Computed values

1. orthorhombic In2VO5 in #63, (010) slab, 10.7 Å film: hybrid DFT (HSE06) (remark: doubtful) electron affinity 4.69 eV
2. orthorhombic BaH2TeO2F4 in #31, (100) slab, 4.1 Å film: hybrid DFT (HSE06) electron affinity 1.21 eV
3. monoclinic TiSn4S5Se5 in #8, freestanding sheet, 2 layers: DFT (LDA) (remark: doubtful) electron affinity 5.87 eV
4. orthorhombic Li9BiSb2 in #71, (001) slab, 6.9 Å film: hybrid DFT (HSE06) electron affinity 3.34 eV
5. Ge2SeTe in Cm, (010) surface, 4.0 Å film: vdW-DF3-opt2 electron affinity 4.26 eV
6. orthorhombic VNb2TaO8 in #44, (010) slab, 3.4 Å film: hybrid DFT (HSE06) (remark: not the ground state) electron affinity 4.78 eV
7. rhombohedral Ca4MgTe5 in #166, (11-20) slab, 8.8 Å film: rSCAN electron affinity 2.68 eV
8. BaCuBiSe3 in P21/m, (010) surface, 6.2 Å film: N12 electron affinity 3.04 eV
9. α-ZrNCl in #59, freestanding sheet, 3 layers: HSE06+D3(BJ) electron affinity 4.28 eV
10. tetragonal ordered ZnS0.25Te0.75 in #121, (100) slab, 14.7 Å film: DFT (PBEsol) electron affinity 4.03 eV
11. SrO4Cl2, freestanding sheet: WC electron affinity 2.14 eV
12. SrMnTeO6 in P312, (11-20) surface, 5.1 Å film: DFT (PBEsol) electron affinity 5.34 eV
13. HfP2O6F2 in P-3m1, sheet, 3 layers: DFT (LDA) electron affinity 3.42 eV
14. InSiTe3, freestanding sheet: hybrid DFT (HSE06) electron affinity 4.18 eV
15. monoclinic SrCuInSe3 in #11, (010) slab, 6.1 Å film: DFT (r2SCAN) electron affinity 3.35 eV
16. monoclinic Ba2Cu2Cd2S5 in #12, (100) slab, 6.6 Å film: DFT (r2SCAN) electron affinity 2.04 eV
17. LaFAt2 in R3m, sheet, 3 layers: HSE06+D3 (remark: doubtful: the result may have an error that comes from the set-up or the analysis) electron affinity 3.22 eV
18. trigonal BeZnTe2 in #156, (11-20) slab, 6.2 Å film: HSE12s electron affinity 3.56 eV
19. Cs2PtF6 in Fm-3m, (110) surface, 6.3 Å film: vdW-DF-C09 electron affinity 3.66 eV
20. orthorhombic MgPb2SSe2 in #44, (100) slab, 4.1 Å film: DFT (r2SCAN) electron affinity 2.75 eV
21. Ag3AsS4 in I-42m, (100) surface, 11.3 Å film: hybrid DFT (HSE06) electron affinity 4.56 eV
22. orthorhombic CsO in #64, (110) slab, 8.0 Å film: r²SCAN+D4 electron affinity 0.51 eV
23. orthorhombic AlOCl in #29, freestanding sheet, 1 layer: HSE12s electron affinity 3.28 eV
24. CsHg2GaSe4, (001) slab, about 9 Å thick (on the ordered crystal's own axes), with Cd for the outermost Hg: vdW-DF electron affinity 3.59 eV
25. Cs2CuBrCl6 in I4/mmm, (100) surface, 3.7 Å film: DFT (LDA) electron affinity 6.10 eV
26. zincblende BeO, (110) slab, 13.4 Å film: rMGGAC electron affinity 0.80 eV [measured: BeO (P63mc): electron affinity 1.5 eV]
27. rhombohedral CaHgBr2 in #166, (11-20) slab, 6.2 Å film: hybrid DFT (HSE06) electron affinity 2.02 eV
28. pucherite (BiVO4), (010) slab, 5.9 Å film: DFT (PBEsol) electron affinity 4.69 eV
29. Sn3S2Se4, freestanding sheet: DFT (LDA) electron affinity 5.47 eV
30. orthorhombic Ag2S in #19, (001) slab, 10.6 Å film: DFT (r2SCAN) electron affinity 5.13 eV [measured: Ag2S (P21/c): electron affinity 3.66 eV]
31. monoclinic ordered W0.25Mo0.75SeTe in #8, freestanding sheet, 2 layers: r²SCAN+D3(BJ) (remark: doubtful) electron affinity 4.88 eV
32. orthorhombic WSSe in #51, freestanding sheet, 2 layers: DFT (PBEsol) electron affinity 3.88 eV